Calculated properties

Q: What does r²SCAN give for ordered NbSe0.5S0.5 (Cm) ((001) biaxial strain, ε = +2%)?
A: The longest distance from Se to its first shell of neighbours is 2.720 Å and the strain normal to the (001) plane is -1.452 %.

Q: What does r2SCAN+D3(BJ) give for SeOCl2 (P21/m) (pressure: 2 GPa)?
A: The longest distance from Se to its first shell of neighbours is 1.609 Å and the change in volume is -11.97 %.

Q: What does r2SCAN+D3(BJ) give for ZrTi2Se6 (C2/m) (-1% biaxial strain in the (001) plane)?
A: The longest distance from Se to its first shell of neighbours is 2.675 Å and the strain normal to the (001) plane is 1.151 %.

Q: What does r²SCAN give for Zr3TiSe4 (Fdd2)?
A: The longest distance from Se to its first shell of neighbours is 2.772 Å.

Task: estimate the r2SCAN+D3(BJ) result for IrSeBr (Pmmn) (pressure: 1 GPa).
Answer: longest distance from Se to its first shell of neighbours 2.491 Å and change in volume -3.191 %

Task: estimate the r2SCAN+rVV10 result for RuSe4 (C2/m) (+1.5% biaxial strain in the (001) plane).
Answer: longest distance from Se to its first shell of neighbours 2.573 Å and strain normal to the (001) plane -1.093 %

Q: What does r2SCAN+D3(BJ) give for Hf2Sn3Se10 (C2/m) ((001) biaxial strain, ε = +1.5%)?
A: The longest distance from Se to its first shell of neighbours is 2.742 Å and the strain normal to the (001) plane is -0.893 %.

Task: estimate the r²SCAN result for La4SeS3O4 (Cm) (pressure: 6 GPa).
Answer: longest distance from Se to its first shell of neighbours 2.210 Å and change in volume -5.615 %

Q: What does HSE06+D3 give for WMo2S2Se4 (Cm) ((001) biaxial strain, ε = -2.4%)?
A: The longest distance from Se to its first shell of neighbours is 2.525 Å and the strain normal to the (001) plane is 1.666 %.

Q: What does r2SCAN+D3(BJ) give for WMo3S6Se2 (Imm2) (at 2 GPa)?
A: The longest distance from Se to its first shell of neighbours is 2.516 Å and the change in volume is -3.641 %.

Q: What does HSE give for ZnInGaSe3Te (P1) (+1.2% uniaxial strain along [100])?
A: The longest distance from Se to its first shell of neighbours is 2.616 Å and the mean transverse strain is -0.414 %.

Task: estimate the GGA-PBEsol result for CsPrCdSe3 (Cmcm) ((001) biaxial strain, ε = -3%).
Answer: longest distance from Se to its first shell of neighbours 2.985 Å and strain normal to the (001) plane 0.969 %

Task: estimate the HSE result for CdZn4Se3Te2 (Cm) ((001) biaxial strain, ε = -0.8%).
Answer: longest distance from Se to its first shell of neighbours 2.638 Å and strain normal to the (001) plane 0.790 %

Task: estimate the HSE result for BaNa2GeSSe3 (Cm) ((001) biaxial strain, ε = -1%).
Answer: longest distance from Se to its first shell of neighbours 2.362 Å and strain normal to the (001) plane 1.310 %

Q: What does GGA-PBEsol give for CaAg2PbSSe3 (P1) (pressure: 0.5 GPa)?
A: The longest distance from Se to its first shell of neighbours is 3.212 Å and the change in volume is -1.410 %.

Q: What does GGA-PBEsol give for Cu4Cd2Ge2SeSTe6 (Cm) (+3% biaxial strain in the (001) plane)?
A: The longest distance from Se to its first shell of neighbours is 2.667 Å and the strain normal to the (001) plane is -2.498 %.

Q: What does r²SCAN give for ordered Sb2S0.5Se2.5 (C2/m) ((001) biaxial strain, ε = -1.2%)?
A: The longest distance from Se to its first shell of neighbours is 3.470 Å and the strain normal to the (001) plane is 0.960 %.

Task: estimate the r2SCAN+D3(BJ) result for C4H9NO2Se (P-1).
Answer: longest distance from Se to its first shell of neighbours 1.468 Å

Task: estimate the r²SCAN result for Sc4PSeS2 (P2/m) (-2% biaxial strain in the (100) plane).
Answer: longest distance from Se to its first shell of neighbours 2.718 Å and strain normal to the (100) plane 1.813 %

Q: What does GGA-PBEsol give for V3Se4 (P-1)?
A: The longest distance from Se to its first shell of neighbours is 2.677 Å.

Q: What does HSE give for LiCuGeSe3 (P1)?
A: The longest distance from Se to its first shell of neighbours is 2.608 Å.

Task: estimate the HSE06+D3 result for In5GaSe6 (Cm) ((001) biaxial strain, ε = +2%).
Answer: longest distance from Se to its first shell of neighbours 2.678 Å and strain normal to the (001) plane -1.501 %

Task: estimate the HSE result for CaGa2Se2Te2 (Cccm) (+3.6% biaxial strain in the (001) plane).
Answer: longest distance from Se to its first shell of neighbours 2.462 Å and strain normal to the (001) plane -1.754 %

Q: What does HSE06+D3 give for SeS (selenium monosulfide) (P1) (pressure: 3 GPa)?
A: The longest distance from Se to its first shell of neighbours is 2.363 Å and the change in volume is -20.39 %.

Task: estimate the r2SCAN+D3(BJ) result for TeSe3O8 (Pm) (uniaxially strained by +2% along [010]).
Answer: longest distance from Se to its first shell of neighbours 1.828 Å and mean transverse strain -0.357 %

Task: estimate the r2SCAN+D3(BJ) result for C14N2H6SeS (P1) (pressure: 3 GPa).
Answer: longest distance from Se to its first shell of neighbours 1.895 Å and change in volume -14.17 %

Q: What does rVV10 give for Zr2S3Se (Fmm2)?
A: The longest distance from Se to its first shell of neighbours is 2.398 Å.

Q: What does HSE give for Mg3TeSe2 (Immm) ((010) biaxial strain, ε = -2%)?
A: The longest distance from Se to its first shell of neighbours is 2.859 Å and the strain normal to the (010) plane is 1.242 %.

Q: What does HSE give for Mg2SnCdSe4 (C2/m) ((010) biaxial strain, ε = -0.75%)?
A: The longest distance from Se to its first shell of neighbours is 2.958 Å and the strain normal to the (010) plane is 0.606 %.

Q: What does HSE give for PbCd4Se5 (Imm2) (uniaxially strained by -4.5% along [001])?
A: The longest distance from Se to its first shell of neighbours is 2.986 Å and the mean transverse strain is 1.889 %.

Q: What does r2SCAN+rVV10 give for beta-stannous selenide (pressure: 2 GPa)?
A: The longest distance from Se to its first shell of neighbours is 2.970 Å and the change in volume is -4.673 %.

Q: What does HSE give for Cd2Zn4S2TeSe3 (Cm) (uniaxially strained by -1% along [001])?
A: The longest distance from Se to its first shell of neighbours is 2.683 Å and the mean transverse strain is 0.306 %.